r2SCAN gives glassy TiO2–Al2O3–HfO2–SiO2 (50 mol% TiO2, 16.3 mol% Al2O3, 17.4 mol% HfO2, 16.3 mol% SiO2) (remark: a learned potential made the glass) a static dielectric constant of 15.6.
r2SCAN predicts that glassy SiO2–B2O3–TiO2 (66.7 mol% SiO2, 19 mol% B2O3, 14.3 mol% TiO2) (remark: a learned potential made the glass) has a static dielectric constant of 4.16.
r2SCAN predicts that glassy Si0.84Al0.16O0.75N0.78 (remark: a learned potential made the glass) has a static dielectric constant of 6.77.